First-principles data

When C10H20N4O4S (P-1) is calculated with r2SCAN+rVV10, the cell volume per atom is 8.4 Å³/atom.
We ran r2SCAN on Sc3CoGa5 (P-62m, hexagonal) and found that its calculated bandgap is 0.00 eV.
When Zr6AgC4 (Cmcm, orthorhombic) is calculated with r2SCAN, the electric field gradient V_zz at Ag is -9.25 ×10²¹ V/m² and the (V_xx − V_yy)/V_zz at the Ag site is 0.85.
When BaTi2F11 (Ima2, orthorhombic) is calculated with r2SCAN, the average Bader volume per Ba atom is 24.9 Å³, the average Bader volume per Ti atom is 6.7 Å³ and the average Bader volume per F atom is 15.6 Å³.
When Zr3Ni3Sb4 (I-43d, cubic) is calculated with r2SCAN shifted to the HSE06 gap, the RI (long-wavelength limit) is 5.34, the electronic part of the relative permittivity (ε_el) is 28.6, the index of refraction n for 589 nm light is 4.77, the direct absorption onset at α = 1 μm⁻¹ is 0.89 eV, the calculated absorption threshold measured from the band-gap energy is 0.27 eV and the direct absorption onset at α = 10 μm⁻¹ is 1.18 eV.
When CsBeAsO4 (Pna2_1, orthorhombic) is calculated with r2SCAN, the heat of formation is -2.10 eV per atom.
We ran r2SCAN on CaYNi2Ge4 (Amm2, orthorhombic) and found that its calculated bandgap is 0.00 eV.
When MgCoO(PO4) (P-1) is calculated with r2SCAN+U, the hole effective mass at 2° from the c axis is 0.50 m_0, the hole effective mass at 26° from [110] is 2.1 m_0 and the hole effective mass at 2° from [1−10] is 10 m_0.
We ran r2SCAN+rVV10 on TiSeS (R3m, rhombohedral) and found that its worst-axis resistivity scaling figure of merit ρ_0 × λ is 434 ×10⁻¹⁶ Ω m².
When Sm2PuN4 (Pbam, orthorhombic) is calculated with r2SCAN, the magnitude of the Pu spin magnetic moment with spin-orbit coupling, excluding 4f moments is 1.85 μB.
When Ca4PtIn (C2/c, monoclinic) is calculated with r2SCAN, the width of the hyperbolic region is 0.00 eV and the average imaginary part of the interband relative permittivity (800–2500 nm) is 36.
When Na2TcBr6 (P2_1/c, monoclinic) is calculated with r2SCAN+rVV10 shifted to the HSE06 gap, the RI (long-wavelength limit) is 2.12, the electronic part of the relative permittivity (ε_el) is 4.50, the index of refraction n for 589 nm light is 2.29, the birefringence Δn at long wavelengths is 0.023, the Δn at 589 nm is 0.036 and the V_d is 6.8.
When BaMg3Si2 (C2/m, monoclinic) is calculated with r2SCAN (remark: metallic, and in good metals electrons carry most of the heat), the B/G ratio is 1.36, the longitudinal wave velocity is 5.52 km/s, the transverse elastic wave velocity v_t is 3.37 km/s, the average sound velocity is 3.72 km/s, the Debye temp. is 383 K and the minimum lattice thermal conductivity is 0.82 W/mK.
When C8H7CuO2S (Pc, monoclinic) is calculated with r2SCAN+rVV10, the electric field gradient V_zz at Cu is 12.1 ×10²¹ V/m², the (V_xx − V_yy)/V_zz at the Cu site is 0.07, the Cu quadrupolar coupling magnitude is 64.4 MHz, the highest Cu NQR frequency is 32.2 MHz, the electric field gradient V_zz at S is 15.9 ×10²¹ V/m² and the (V_xx − V_yy)/V_zz at the S site is 0.27.
When ScPaCl6 (C2/m, monoclinic) is calculated with r2SCAN+rVV10, the 3d-projected electron count per Sc site in the occupied bands is 1.5, the scandium 3d band centre (filled states only, valence band top at zero) is -4.29 eV, the 6d-projected electron count per Pa site in the occupied bands is 1.5, the protactinium 6d band centre (filled states only, valence band top at zero) is -5.92 eV, the 5f-projected electron count per Pa site in the occupied bands is 2.0 and the protactinium 5f band centre (filled states only, valence band top at zero) is -1.59 eV.
We ran r2SCAN+U+rVV10 on Fr2FeCl6 (Fm-3m) and found that its heat of formation is -1.49 eV per atom.
We ran r2SCAN+rVV10 on RbNa2Ag3As2 (R-3m) and found that its cell volume per atom is 24.3 Å³/atom.
We ran r2SCAN+rVV10 on Ba3PbTe4 (Pmmm, orthorhombic) and found that its cell volume per atom is 41.0 Å³/atom.
We ran r2SCAN + spin-orbit coupling on C16H12FeO2Se (P-1, triclinic) and found that its SOC-induced valence-band spin splitting is 0.00 meV, its spin-splitting parameter α of the valence band is 0.00 eV Å, its conduction band spin-splitting energy is 0.00 meV and its linear spin-splitting coefficient of the conduction band is 0.00 eV Å.
When spinel CoMn2O4 is calculated with r2SCAN+U shifted to the HSE06 gap, the RI (long-wavelength limit) is 2.18, the electronic part of the relative permittivity (ε_el) is 4.76, the index of refraction n for 589 nm light is 2.30, the birefringence Δn at long wavelengths is 0.309, the Δn at 589 nm is 0.335 and the direct absorption onset at α = 1 μm⁻¹ is 2.72 eV.
When Li2FeSnO4 (C2/c) is calculated with r2SCAN+U shifted to the HSE06 gap, the calculated absorption threshold measured from the band-gap energy is 1.14 eV, the direct absorption onset at α = 10 μm⁻¹ is 4.73 eV, the direct optical absorption coefficient α at λ = 589 nm is 0.00 per μm and the ideal solar cell efficiency η (thickness L = 0.5 μm, direct absorption) is 5.3 %.
We ran r2SCAN+rVV10 on GeTa2Te4 (P2_1/c, monoclinic) and found that its electronic density of states N(E_F) with SO coupling is 0.03 per eV per atom.
We ran r2SCAN on Am2PN4 (Pnma) and found that its D(E_F) is 0.55 per eV per atom.
We ran r2SCAN on LaRhIrGa2 (I-4m2, tetragonal) and found that its electric field gradient V_zz at La is -17.0 ×10²¹ V/m², its (V_xx − V_yy)/V_zz at the La site is 0.00, its La quadrupolar coupling magnitude is 84.8 MHz, its highest La NQR frequency is 18.2 MHz, its electric field gradient V_zz at Rh is 3.83 ×10²¹ V/m² and its (V_xx − V_yy)/V_zz at the Rh site is 0.00.
When NbPd8Al2 (C2/m) is calculated with r2SCAN, the single-crystal elastic constant C46 is 15.0 GPa.
We ran r2SCAN+rVV10 on CaBi4 (C2/c, monoclinic) and found that its colour parameter L* is 84, its CIE 1976 a* coordinate is 0.00, its CIELAB yellow-blue coordinate b* is 0.00 and its chroma C* is 0.00.
When Ca5Pa3N8 (R-3m, rhombohedral) is calculated with r2SCAN, the total spin mag. moment incl. SO coupling is 0.45 μB per formula unit.
We ran r2SCAN+U on Cs2RbPuBr6 (P2_1/c, monoclinic) and found that its cell volume per atom is 43.4 Å³/atom.
We ran r2SCAN on AcP3N6 (Ibam, orthorhombic) and found that its density of states effective mass for electrons is 0.75 m_0, its electron effective density of states (Nc) at 300 K is 1.6e+19 per cm³, its gap to the next-higher conduction band is 1.00 eV, its hole mass is 1.2 m_0, its hole DOS mass m_dh is 3.4 m_0 and its valence band effective density of states N_v at 300 K is 1.6e+20 per cm³.
We ran r2SCAN on MgPtAu (Cmcm, orthorhombic) and found that its average imaginary part of the interband relative permittivity (800–2500 nm) is 29.
When Ca8In2Sn (C2/m, monoclinic) is calculated with r2SCAN, the plasma frequency is 1.88 eV, the RMS Fermi velocity is 3.40 ×10⁵ m/s, the ρ·λ is 50.7 ×10⁻¹⁶ Ω m², the minimum plasma frequency is 1.65 eV, the maximum Drude plasma frequency is 2.13 eV and the product of bulk resistivity and mean free path (ρ_0λ) along the optimal axis is 39.4 ×10⁻¹⁶ Ω m².
We ran r2SCAN+rVV10 on C8H10Br2N6Zn (P-1) and found that its NN N–H separation is 1.01 Å, its NN C–H separation is 1.08 Å, its NN C–N separation is 1.32 Å, its NN Zn–N separation is 2.04 Å and its NN Zn–Br separation is 2.36 Å.